Q: What does r²SCAN+D3(BJ)-ATM+SOC give for the ZrTa2Si2 (100) surface [P4/mbm] (10.3 Å thin film) (remark: doubtful: it includes the strain energy of another functional's geometry)?
A: The surface energy is 2.92 J/m2.

Task: estimate the PET-OMat-S (machine-learned potential) result for the (11-20) surface of Y5CN4 [R-3m] (6.9 Å film).
Answer: surface energy 1.78 J/m2

Task: estimate the GGA-PBEsol result for the NbMoCr2C2 (110) surface [P4mm] (8.6 Å thin film).
Answer: surface energy 2.07 J/m2

Task: estimate the r²SCAN result for the TaNbPd (100) surface [P4/nmm] (6.5 Å thin film).
Answer: surface energy 2.74 J/m2

Q: What does DFT-LDA give for the Ba2Pd6SiAs (10-10) surface [R-3m] (7.7 Å thin film) (remark: doubtful: it includes the strain energy of another functional's geometry)?
A: The surface energy is 1.26 J/m2.

Task: estimate the r²SCAN+D4 result for the (110) surface of YbAu2 [I4/mmm] (10.3 Å film) (remark: doubtful: it includes the strain energy of another functional's geometry).
Answer: surface energy 0.90 J/m2

Q: What does HSE give for the PbPo (001) surface [Fm-3m] (16.4 Å thin film)?
A: The surface energy is 0.17 J/m2.

Q: What does BEEF-vdW give for the MoRh2 (001) surface [Pnma] (16.4 Å thin film) (remark: doubtful: it includes the strain energy of another functional's geometry)?
A: The surface energy is 2.79 J/m2.

Task: estimate the DFT-LDA result for the Ta5Pd (110) surface [P4/mmm] (9.3 Å thin film) (remark: doubtful: it includes the strain energy of another functional's geometry).
Answer: surface energy 2.83 J/m2

Q: What does r²SCAN give for the (110) surface of MgZr [P4/nmm] (10.8 Å film)?
A: The surface energy is 1.40 J/m2.

Q: What does GGA-PBEsol give for the FeCo5 (10-10) surface [P-62m] (3.7 Å thin film)?
A: The surface energy is 2.90 J/m2.

Q: What does MS1 give for the orthorhombic perovskite CaZrO3 (001) surface (5.6 Å thin film) (remark: doubtful: it includes the strain energy of another functional's geometry)?
A: The surface energy is 1.07 J/m2.

Task: estimate the GGA-PBEsol result for the rhombohedral Ni3Se2 (10-10) surface (5.1 Å thin film).
Answer: surface energy 1.02 J/m2

Q: What does r²SCAN+rVV10 give for the Mn4FeNi5 (101) surface [P4/mmm] (10.7 Å thin film) (remark: doubtful: it includes the strain energy of another functional's geometry)?
A: The surface energy is 2.46 J/m2.

Task: estimate the r²SCAN result for the Li2CdSiS4 (100) surface [I-4] (8.4 Å thin film).
Answer: surface energy 0.61 J/m2

Q: What does HSE give for the WMo2Ge6 (010) surface [Immm] (8.2 Å thin film) (remark: doubtful: it includes the strain energy of another functional's geometry)?
A: The surface energy is 1.78 J/m2.

Task: estimate the r²SCAN result for the Rb2NaLaF6 (100) surface [I4/m] (6.3 Å thin film) (remark: doubtful: it includes the strain energy of another functional's geometry).
Answer: surface energy 0.34 J/m2

Task: estimate the GGA-PBEsol result for the (001) surface of SnF3 [Fm-3m] (8.7 Å film).
Answer: surface energy 0.11 J/m2

Task: estimate the GGA-PBEsol result for the Zr2TiGeO8 (100) surface [Cmmm] (9.9 Å thin film).
Answer: surface energy 1.00 J/m2

Task: estimate the GGA-PBEsol result for the Ba2CaTaO6 (010) surface [C2/m] (11.9 Å thin film).
Answer: surface energy 0.97 J/m2

Task: estimate the BLYP result for the SrPtAuSn2 (100) surface [P4/nmm] (4.7 Å thin film) (remark: doubtful: it includes the strain energy of another functional's geometry).
Answer: surface energy 0.41 J/m2

Task: estimate the MACE-MPA-0 (machine-learned potential) result for the SrAg2GaS4 (100) surface [I-42m] (13.5 Å thin film).
Answer: surface energy 0.29 J/m2

Task: estimate the r²SCAN+rVV10 result for the CoCu2Al3 (11-20) surface [P3m1] (8.2 Å thin film) (remark: doubtful: it includes the strain energy of another functional's geometry).
Answer: surface energy 1.69 J/m2

Task: estimate the BEEF-vdW result for the Ba2SrMg (110) surface [P4mm] (6.0 Å thin film) (remark: doubtful: it includes the strain energy of another functional's geometry).
Answer: surface energy 0.36 J/m2

Q: What does HSE give for the (110) surface of LaYAgCu [F-43m] (5.1 Å film) (remark: doubtful: it includes the strain energy of another functional's geometry)?
A: The surface energy is 0.88 J/m2.

Task: estimate the OFR2 result for the IrGaGe2 (010) surface [Cmcm] (12.8 Å thin film) (remark: doubtful: it includes the strain energy of another functional's geometry).
Answer: surface energy 0.93 J/m2

Task: estimate the r²SCAN result for the (10-10) surface of YbZnSn [P63mc] (8.0 Å film) (remark: doubtful).
Answer: surface energy 1.27 J/m2

Q: What does GGA-PBEsol give for the In2GaP2Sb (010) surface [Cm] (6.3 Å thin film)?
A: The surface energy is 0.61 J/m2.

Task: estimate the PET-OMat-S (machine-learned potential) result for the Ti3Co5Al2 (110) surface [P4/mmm] (8.2 Å thin film).
Answer: surface energy 1.84 J/m2

Q: What does GGA-PBEsol give for the BaCu2P2 (100) surface [P4/nmm] (8.5 Å thin film)?
A: The surface energy is 0.85 J/m2.

Task: estimate the GGA-PBEsol result for the (11-20) surface of delafossite ScCuO2 [R-3m] (9.6 Å film).
Answer: surface energy 1.09 J/m2

Q: What does TM give for the (100) surface of Ga5P2As2Sb [C2] (8.9 Å film) (remark: doubtful: it includes the strain energy of another functional's geometry)?
A: The surface energy is 1.00 J/m2.